DFT results

| crystal | system | theory | remark | binding energy (positive if bound) relative to interstitial F 4.9 Å into the GaN (Fermi level at the VBM of GaN) [eV] | binding energy (positive if bound) relative to interstitial F 4.9 Å into the GaN (Fermi level at mid-gap of GaN) [eV] |
|---|---|---|---|---|---|
| nitrogen vacancy with an added fluorine atom near the interface of Si3N4 deposited on the polar faces of GaN | 1.4 Å deep in GaN, interface 1, Ga-face (0001) GaN/Si3N4 | HSE | one site in one model; not checked against measurements | 4.77 | 4.67 |